{"formula": "GeW₂O₇", "sg": "P2₁", "xc": "r2SCAN+U+rVV10", "atomic volume [Å^3/atom]": 11}
{"formula": "CuHgO(SO₄)", "sg": "C2/c", "xc": "DFT (r2SCAN)", "calculated minimum direct band gap [eV]": 1.47}
{"formula": "SbTe₂", "sg": "C2/m", "case": "without spin polarization", "xc": "r2SCAN+rVV10", "density [g/cm3]": 6.31, "cohesion energy [eV/atom]": 2.67, "DOS at the Fermi level [per eV per atom]": 0.107}
{"formula": "NiPdSi", "sg": "P4/nmm", "xc": "DFT (r2SCAN)", "shear modulus μ [GPa]": 77, "E [GPa]": 205}
{"formula": "VCr2C", "sg": "Cmcm", "case": "(023) surface, no spin", "xc": "DFT (r2SCAN)", "E_vac − EF [eV]": 4.6}
{"formula": "Fe₃Ga₅O₁₂", "sg": "P3̄m1", "xc": "hybrid DFT (HSE06)", "calculated Eg [eV]": 3.1}
{"formula": "CuBSeS", "sg": "Cc", "xc": "DFT (r2SCAN)", "shear modulus μ [GPa]": 61, "E [GPa]": 154}
{"formula": "Mg₂Nb₃W₅", "sg": "R3̄m", "xc": "DFT (r2SCAN)", "E_form [eV/atom]": 0.3}